## Nb2N (P-31m, no. 162), Sn solute, chemical potentials bounded by the elemental phases or spontaneous vacancy formation, competing compounds not considered
RPBE on r2SCAN geometries results
remark: the same calculation in r2SCAN missed its lab check; this route is in doubt
equilibrium Ea for Nb-vacancy-assisted diffusion from the ground-state site, Nb-rich: 5.38 eV
equilibrium activation energy for diffusion by the Nb vacancy mechanism, relative to its most stable site (N-rich limit): 4.16 eV

## monoclinic HfO2 (P21/c), Be on Hf's site, charge -1, spin 1/2, about C1 symmetry, nucleus: Hf with 7 O at 2.03 to 2.24 Å, 2.24 Å from the atom with the most spin
HSE results
remark: this charge is never the stable one; the isotropic part lacks core polarization
isotropic component of the ¹⁷⁷Hf hyperfine tensor: -10.6 MHz
¹⁷⁷Hf anisotropic hyperfine parameter b (A∥ = a + 2b): -0.70 MHz

## surface step RuOF4* + Si* → RuOF3* + SiF* on an Ru(0001) slab carrying 11.8 preadsorbed Si atoms per nm², surface cell area 1.02 nm²
rev-vdW-DF2 results
remark: this method missed its lab check on clean surfaces' barriers; the surface itself rearranges; an adsorbed state may be short-lived; it may split as it lands; the layer has a lower arrangement that the search missed; the barrier may be too high, as the path starts above the reactants' lowest state; the layer rearranges into a higher form than its reference, and a lower one may exist; only an estimate, as no saddle converged
transition-state energy relative to the separately adsorbed reactants: 1.60 eV

## the reaction SiH2Cl2* → SiHCl2* + H* on Si-terminated IrSi(011) (axes b < a < c) precovered with 7.6 Si per nm², 1.57 nm² cell
RPBE//rev-vdW-DF2 results
remark: the reactant is unbound in this method, so this means little
activation barrier relative to the adsorbed reactant: 0.30 eV

## silicon nitride wet-etch step in which water, aided by NH3, cleaves the Si-N bond of the model cluster Si(NHSiH3)(OH)2-NHSiH3 in aqueous solution, plus 3 explicit H2O, etchant conc. 1 M, proceeding associatively
r2SCAN-D4/SMD//B3LYP-D4 results
remark: this method missed its lab check; in ωB97M-V/SMD it lies below a neighboring minimum, so is no barrier from that side
ΔG(TS3, Si–N cleavage) vs. separated reactants at 25 °C: 27.9 kJ/mol

## the aqueous oxidation of the In-As bond of In(OH)2(H2O)-AsH2 (a cluster model of InAs) by H2O2 with H3O⁺, 3 further explicit waters, etchant at 1 mol/L, its parts already together, multistep oxidation
r2SCAN-D4/SMD//B3LYP-D4 results
remark: this method missed its lab check; B3LYP-D4 and ωB97M-V disagree, so the saddle may be misplaced; the metal has fewer neighbors than in many solids, so may react far more easily than its film; the metal may hold too few waters; ωB97M-V's barriers on metals are below measured ones
activation free energy at 25 °C (largest rise from the reactants or any earlier minimum): 57.5 kJ/mol
base-10 logarithm of the per-bond Eyring rate in s⁻¹ at 25 °C and a pre-associated etchant concentration of 1 mol L⁻¹: 2.7

## amorphous In-Ga-Zn-O (In:Ga:Zn = 1:1:2), O atom (bonded to 1 In, 1 Ga and 1 Zn; 1.99 Å from the defect) at interstitial H (charge -1; as a hydroxyl; nearest metals Zn at 2.4 Å, Zn at 2.4 Å, Zn at 2.5 Å, Zn at 2.8 Å and In at 2.9 Å)
r²SCAN results
remark: such values missed their lab check; a learned potential made the glass; it may ionize in a larger cell; metals trap two of the electrons, and in HSE06 such forms are almost never as stable as charge +1; includes a lasting rearrangement of the glass
C_Q (e²qQ/h) of ¹⁷O: 4.61 MHz
asymmetry ηQ of the quadrupole coupling tensor: 0.66

## ZnInGaO4 (R3m, no. 160), vanadium on the zinc site, modeled as ordered, net defect charge +1 e, 2S = 2, defects at 1 × 10²⁶ m⁻³, scattering by free carriers omitted
r2SCAN + T-matrix and Boltzmann transport results
remark: this method missed its lab check on dopants that give free carriers; the defect's scattering is probably a little low; leaves out scattering by the defect's spin or reorientation; the real, disordered material conducts heat much less well
avg. phonon-defect relaxation rate 1/τ_def (f = 0.5 THz): 0.0017 ns⁻¹
avg. phonon-defect relaxation rate 1/τ_def (f = 1 THz): 0.039 ns⁻¹
avg. phonon-defect relaxation rate 1/τ_def (f = 1.5 THz): 0.36 ns⁻¹
avg. phonon-defect relaxation rate 1/τ_def (f = 2 THz): 1.3 ns⁻¹
avg. phonon-defect relaxation rate 1/τ_def (f = 3 THz): 20 ns⁻¹
avg. phonon-defect relaxation rate 1/τ_def (f = 4 THz): 19 ns⁻¹

## clean Si0.5Ge0.5(100)-p(2×2) with buckled dimers, N atom (bonded to H and 2 C, and to Si of the surface) of intact adsorbed HNMe2, adsorbed at an areal density of 0.82/nm²
PBEsol ΔSCF on r2SCAN+rVV10 geometries results
remark: not checked against measurements; one random arrangement of the alloy
core-level N 1s binding-energy shift relative to N bonded to H and 2 C in gaseous HNMe2: 1.16 eV

## β-phase Si3N4 (0001) surface with areal densities of 6.0 NH2/nm² and 6.0 NH/nm², band of the antisymmetric N-H stretch of NH2 bonded to Mo (mixed with the antisymmetric N-H stretch of weakly hydrogen-bonded NH2 bonded to Si; one mode per cell) at the reacting site after the step N-MoF5* + NH3 → N-MoF4(NH2)* + HF (earlier: MoF6 binds at N-H and loses F as HF; one surface proton had also moved), cell area 1.5 nm²
GGA-PBEsol results
remark: the product may have lower forms
mean bond length ⟨r⟩ of the stretching bonds: 1.021 angstrom

## interstitially incorporated Rh in amorphous GeO2, net charge 0, mean of per-cell minimum-energy sites
r²SCAN results
remark: this method missed its lab check; a learned potential made the glass
distance from Rh to its nearest neighbor: 1.96 angstrom

## interstitially incorporated K in amorphous Cu50Ta50, seeded in the largest open-volume sites and relaxed, site-averaged
r²SCAN results
remark: this method missed its lab check; a learned potential made the glass; single hops understate the barrier to diffusion
single-hop diffusion barrier, easiest hop: 1.44 eV

## TSA adsorbed on bare Al(111), adsorbed as the whole molecule, 0.91 per square nanometre
r2SCAN+rVV10 results
remark: some Bader basins are ill defined
sum of the net atomic Bader charges over the adsorbate: -0.09 e

## β-Ga2O3 (C2/m), C on O's site next to Hf on Ga's site, in its lowest form at each charge
r²SCAN results
remark: the pair may not be bound; not checked against measurements
lowest principal value of the defect elastic dipole, q = +1, Fermi energy at the valence-band maximum (expansion positive): -0.3 eV
intermediate principal value of the force dipole tensor (elastic dipole, positive for dilation of the crystal) in the +1 charge state, EF at the valence band top: 17.5 eV
maximum eigenvalue of the elastic dipole tensor Pij for q = +1 and EF = E_VBM (positive = expansive): 18.1 eV

## CoCp2 adsorbed on bare NiSi(010), in the setting Pnma, whose b is the shortest axis, coverage 0.89 per nm², intact
rev-vdW-DF2 results
remark: not checked against measurements; may include a relaxation of the slab itself; partly dissociated, with a bond stretched by over 18%; the thin slab distorts; the surface is metastable, as it has a lower form; a bond of the surface opens
adsorption energy E_ads (negative = exothermic): -2.24 eV

## diamond cubic Si (Fd-3m, no. 227), gold–lithium defect pair (Au_Si–Li_i), charge -1, spin 1/2, about C1 symmetry, nucleus: Si with 4 Si at 2.36 to 2.37 Å, 3.86 Å from the atom with the most spin
r2SCAN on HSE06 geometries results
∫(ρ↑ − ρ↓) dV over the atom's Voronoi cell: 0.031 electrons

## the reaction Al(N(CH3)2)2(Cp)* → Al(N(CH3)2)2* + (Cp)* on Al/Rh-terminated RhAl(110)
harmonic transition-state theory on r2SCAN+rVV10//rev-vdW-DF2 results
remark: the same calculation in rev-vdW-DF2 missed its lab check on barriers; an adsorbate's ring lies on the surface, and has nearly left its metal; an earlier saddle may be higher
lg(k_fwd/s⁻¹) at 200 °C: 12.8
lg(k_fwd/s⁻¹) at 300 °C: 13.1
lg(k_fwd/s⁻¹) at 400 °C: 13.1

## the reaction (CH3)2NNH2* → N(CH3)2* + NH2* on Mo(110) precovered with 2.7 CH2CHCH2 per nm², 1.12 nm² cell
harmonic transition-state theory on rev-vdW-DF2 results
remark: this method missed its lab check on clean surfaces' barriers; the layer rearranges into a higher form than its reference, and a lower one may exist; may be too fast, as any rise to the separated fragments isn't counted
lg(k_fwd/s⁻¹) at 200 °C: 9.3
lg(k_fwd/s⁻¹) at 300 °C: 9.9
lg(k_fwd/s⁻¹) at 400 °C: 10.3

## a-InZnO (In:Zn = 1:2), Zn atom (bonded to 4 O; 3.91 Å from the defect) at an O vacancy (charge +2; the missing O was bonded to 1 In and 3 Zn; nearest metals Zn at 2.5 Å, In at 2.8 Å, Zn at 2.9 Å, Zn at 3.0 Å and Zn at 3.1 Å)
LAK on r2SCAN geometries results
remark: such values missed their lab check; a learned potential made the glass
⁶⁷Zn quadrupole coupling constant (C_Q): 26.3 MHz

## CdTe (F-43m) with Li on 3.12% of the Cd sites (4.5×10²⁰ cm⁻³), periodic array of neutral dopants, at the undoped r2SCAN+rVV10 lattice, no spin-orbit coupling
r²SCAN results
remark: not checked against measurements
distance of EF below the VB edge (undoped host, equal number of holes, jellium countercharge): 0.126 eV

## MoN (Pnma), Br trapped at a vacancy of N, Br next to 6 Mo and 8 N
r2SCAN+rVV10 on rescaled r2SCAN geometries results
remark: not checked against measurements; the small cell strains the interstitial, raising its energy
binding energy Eb between the vacancy and the Br interstitial (zero-point vibrations omitted, positive if binding is favourable): 4.18 eV
trapping energy of interstitial bromine at the vacancy (positive if trapping is favourable, including r2SCAN zero-point energy): 4.18 eV

## rutile GeO2 (P42/mnm) with Sb on 6.25% of the Ge sites (2.2×10²¹ cm⁻³), periodic array of neutral dopants, at the undoped r2SCAN lattice, no spin-orbit coupling
TASK on r2SCAN geometries results
remark: not checked against measurements
EF − EC (undoped host with the same number of electrons in jellium): 1.501 eV

## a-InGaO (In:Ga = 1:2), In atom (bonded to 5 O at 2.09 to 2.22 Å), no defects, quench #8
r²SCAN results
remark: such values missed their lab check, which had only other elements; a learned potential made the glass
¹¹⁵In C_Q: -190 MHz
asymmetry ηQ of the quadrupole coupling tensor: 0.79

## SiO2 model cluster Si(OH)2F-OSiH3 at the second intermediate of its silicon–oxygen bond cleavage by HF in aqueous medium, 2 further explicit waters, etchant at 1 mol/L, associative path; at this point: adduct
B3LYP-D4/C-PCM results
internuclear distance of the scissile Si–O bond to the leaving group: 1.874 angstrom

## hexagonal GaN, scandium–fluorine defect pair (Sc_Ga–F_i), net magnetization 1 μB (q = 0), 0 μB (q = -1)
r2SCAN + one-dimensional multiphonon theory with HSE06 coupling results
remark: one charge is never the lowest (negative U); from an extrapolated curve; other routes probably dominate; such values missed their lab check badly, and real capture can be far faster
direct multiphonon hole capture cross-section at 300 K, charge state -1: 3.3e-20 cm²

## (0001)-oriented α-Al2O3 with a bare surface, band of the symmetric C-H stretch of CH3 bonded to Si (2 modes per cell) at the reacting site after the step SiMe3Cl → SiMe3* + Cl*, cell area 1.4 nm²
GGA-PBEsol results
remark: such values missed their lab check in r2SCAN+rVV10; other bonds also changed, which the equation doesn't show; the product may have lower forms
intensity-weighted mean harmonic frequency: 2946 cm-1

## Al7BN8 (Cm, no. 8), palladium on the aluminum site (Pd_Al), atomically ordered alloy, substitution at the 4b Wyckoff site, 4 neighbouring N atoms, average site–N distance 1.90 Å
r²SCAN results
Bader charge on Pd for defect charge state q = +3: 0.89 e
Bader charge on Pd for defect charge state q = +2: 0.73 e
Bader charge on Pd for defect charge state q = +1: 0.83 e
Bader charge on Pd for defect charge state q = 0: 0.64 e
Bader charge on Pd for defect charge state q = -2: 0.02 e
Bader charge on Pd for defect charge state q = -3: -0.49 e

## interstitial O near the interface of SiO2 on Si0.75Ge0.25(001) strained to Si, 1.9 Å past interface 1 into the amorphous SiO2, for q = +1 bound to 1 Ge + 2 Si, for q = -2 bound to 2 Si
TASK results
remark: one site in one model; one charge is only metastable; its depth differs with its charge; the same calculation in HSE06 missed its lab check
(+1/0) charge transition level above the VBM of Si0.75Ge0.25: -2.08 eV

## first transition state in the aqueous cleavage of the Si-O bond of Si(OH)2F-OH by H2PO4⁻, 3 further explicit waters, etchant at 1 mol/L, associative path; at this point: Si-O forms
ωB97M-V/SMD//B3LYP-D4 results
Wiberg bond index (WBI) for the Si-O bond to the departing group: 0.69
partial charge on the central Si from IAO population analysis: 1.95 e
charge of the departing O atom in the intrinsic atomic orbital basis: -0.88 e
Wiberg index for the partially formed Si-O bond: 0.21

## the reaction cyclo[C(CH3)(SiI3)CHCHCHCH]* → cyclo[C(CH3)(SiI2)CHCHCHCH]* + I* on Si-terminated ZrSi2(021) (axes c < a < b)
harmonic transition-state theory on optB88-vdW//rev-vdW-DF2 results
remark: the same calculation in rev-vdW-DF2 missed its lab check on barriers
lg(k_fwd/s⁻¹) at 200 °C: 10.5
lg(k_fwd/s⁻¹) at 300 °C: 10.9
lg(k_fwd/s⁻¹) at 400 °C: 11.2
base-10 logarithm of the per-site reverse rate constant in s⁻¹ at 300 °C and unit coverages: -1.2
log10 of the probability of reaction per surface impingement from the gas at 300 °C: 0.0

## (10-14) CoCl2 surface, ligand transfer Cl* + H(Me2amd) → Me2amd* + HCl (Me2amd = N,N'-dimethylacetamidinate), which hands Me2amd to a top Co atom (originally bonded to 5 Cl), 1.49 nm² surface cell
r2SCAN+rVV10 results
remark: this method missed its lab check on barriers; a lower path may exist; the saddle may be that of another motion
ΔE‡ relative to the adsorbed state: 1.67 eV
ΔETS (relative to the separated reactants): 0.17 eV
ETS − E_products(ads): 0.00 eV

## Ge(111) with one H bonded to every outermost Ge atom, etch step (*Ge)3Ge(CH3) + HF(g) → (*Ge)2GeF(CH3) + *GeH (HF breaking the Ge-Ge back bond), 1.25 nm² surface cell
RPBE//r2SCAN+rVV10 results
remark: r2SCAN+rVV10 missed its lab check on barriers
ΔE‡ relative to the adsorbed state: 2.23 eV
ΔETS (relative to the separated reactants): 2.22 eV
reverse barrier: 1.25 eV